DFT results

Q: What does one-shot HSE06 on r2SCAN+rVV10 orbitals and geometries give for an unsupported 4-cation-layer ZrO<sub>2</sub> (-101) slab cleaved from the monoclinic P21/c phase (nothing adsorbed on either face) (remark: not checked against measurements; the film left that phase as it relaxed, and what it became depends on the search; the k-mesh can miss a band edge)?
A: The ionisation energy (mean of both faces) is 7.36 eV, the electron affinity (mean of both faces) is 1.91 eV and the theoretical band gap (counting any surface states) is 5.45 eV.